First-principles data

At the MACE-MPA-0 (machine-learned potential) level, MgGeAsP (I212121) shows a shear modulus (Hill average) of 21.76 GPa, a Young's modulus (Hill average) of 58.64 GPa, a highest zone-centre vibration of the computed cell of 338.6 cm⁻¹, an energy of mixing from MgGeP2 and MgGeAs2 in the I-42d structure of 5.624 meV/atom, a Poisson's ratio (Hill average) of 0.347 and a longitudinal speed of sound in a polycrystal of 5.129 km/s. At the PET-OMAD-S+D3(BJ) (machine-learned potential) level, Mg2Al2Se3Te2 (P-3m1) shows a shear modulus (Hill average) of 21.37 GPa, a Young's modulus (Hill average) of 54.58 GPa, an elastic constant C11 of 83.47 GPa, an elastic constant C12 of 31.50 GPa, an elastic constant C13 of 19.60 GPa and an elastic constant C33 of 64.30 GPa. According to PET-OMat-S (machine-learned potential), Cr4Ir3Rh intermetallic (I4/mmm) has a shear modulus (Hill average) of 151.7 GPa, a Young's modulus (Hill average) of 376.5 GPa, a highest zone-centre vibration of the computed cell of 237.8 cm⁻¹, a Poisson's ratio (Hill average) of 0.241, a longitudinal speed of sound in a polycrystal of 5.613 km/s and a transverse speed of sound in a polycrystal of 3.280 km/s. At the PET-OMAD-S (machine-learned potential) level, Ga7P3Bi2Sb2 (R3m) shows a shear modulus (Hill average) of 25.66 GPa, a Young's modulus (Hill average) of 66.53 GPa, an elastic constant C11 of 90.42 GPa, an elastic constant C12 of 36.19 GPa, an elastic constant C13 of 32.76 GPa and an elastic constant C33 of 106.9 GPa. According to PET-OMat-S (machine-learned potential), Ba2NbS2Se2 (I4/mmm) has a shear modulus (Hill average) of 27.32 GPa, a Young's modulus (Hill average) of 70.01 GPa, an elastic constant C11 of 114.7 GPa, an elastic constant C12 of 36.09 GPa, an elastic constant C13 of 25.77 GPa and an elastic constant C33 of 83.30 GPa. At the PET-MAD-S 1.6 (machine-learned potential) level, ordered CsLiS0.5Se0.5 (P4mm) shows a shear modulus (Hill average) of 14.44 GPa, a Young's modulus (Hill average) of 35.45 GPa, an elastic constant C11 of 42.12 GPa, an elastic constant C12 of 11.19 GPa, an elastic constant C13 of 15.24 GPa and an elastic constant C33 of 29.33 GPa. According to PET-OMAD-S (machine-learned potential), NaCl-type strontium selenide has a shear modulus (Hill average) of 26.73 GPa, a Young's modulus (Hill average) of 65.73 GPa, an elastic constant C11 of 98.91 GPa, an elastic constant C12 of 11.27 GPa, an elastic constant C44 of 18.98 GPa and a Poisson's ratio (Hill average) of 0.229. At the SevenNet-0 (machine-learned potential) level, ScInCO (R-3m) shows a shear modulus (Hill average) of 41.24 GPa, a Young's modulus (Hill average) of 109.9 GPa, an elastic constant C11 of 201.7 GPa, an elastic constant C12 of 69.18 GPa, an elastic constant C13 of 68.20 GPa and an elastic constant C33 of 171.6 GPa. According to MACE-MPA-0 (machine-learned potential), Cu3Se2 (R32) has a shear modulus (Hill average) of 21.22 GPa, a Young's modulus (Hill average) of 56.52 GPa, an elastic constant C11 of 105.2 GPa, an elastic constant C12 of 54.32 GPa, an elastic constant C13 of 39.29 GPa and an elastic constant C33 of 59.05 GPa. At the PET-MAD-S 1.6 (machine-learned potential) level, BaHf2As2 (barium hafnium arsenide) (I4/mmm) shows a shear modulus (Hill average) of 27.60 GPa, a Young's modulus (Hill average) of 71.88 GPa, an elastic constant C11 of 98.18 GPa, an elastic constant C12 of 55.00 GPa, an elastic constant C13 of 38.22 GPa and an elastic constant C33 of 89.30 GPa. According to PET-OMat-S (machine-learned potential), Mn2FeAl intermetallic (F-43m) has a shear modulus (Hill average) of 97.01 GPa, a Young's modulus (Hill average) of 230.9 GPa, an elastic constant C11 of 207.1 GPa, an elastic constant C12 of 82.62 GPa, an elastic constant C44 of 130.6 GPa and a Poisson's ratio (Hill average) of 0.190. At the DFT-PBEsol level, InGa5Sb6 (indium gallium antimonide) (P3m1) shows a shear modulus (Hill average) of 27.70 GPa, a Young's modulus (Hill average) of 70.01 GPa, an elastic constant C11 of 89.72 GPa, an elastic constant C12 of 32.86 GPa, an elastic constant C13 of 22.88 GPa and an elastic constant C33 of 108.3 GPa. According to DFT-PBEsol, GaAlPN (P3m1) has a shear modulus (Hill average) of 51.18 GPa, a Young's modulus (Hill average) of 132.9 GPa, an elastic constant C11 of 164.5 GPa, an elastic constant C12 of 80.64 GPa, an elastic constant C13 of 62.90 GPa and an elastic constant C33 of 260.1 GPa. According to PET-OMat-S (machine-learned potential), CsTlIn2Cl4 (P2/m) has a shear modulus (Hill average) of 6.12 GPa, a Young's modulus (Hill average) of 16.40 GPa, a Poisson's ratio (Hill average) of 0.339, a longitudinal speed of sound in a polycrystal of 2.502 km/s, a transverse speed of sound in a polycrystal of 1.234 km/s and an elastic Debye temperature of 124.2 K. According to PET-MAD-S 1.6 (machine-learned potential), In2Ga3AlN6 (P3m1) has a shear modulus (Hill average) of 86.42 GPa, a Young's modulus (Hill average) of 222.1 GPa, an elastic constant C11 of 292.9 GPa, an elastic constant C12 of 117.1 GPa, an elastic constant C13 of 94.31 GPa and an elastic constant C33 of 355.1 GPa. According to DFT-HSE06, TaRhNi intermetallic (P63/mmc) has a shear modulus (Hill average) of 94.77 GPa, a Young's modulus (Hill average) of 254.2 GPa, an elastic constant C11 of 424.8 GPa, an elastic constant C12 of 262.7 GPa, an elastic constant C13 of 132.2 GPa and an elastic constant C33 of 495.4 GPa.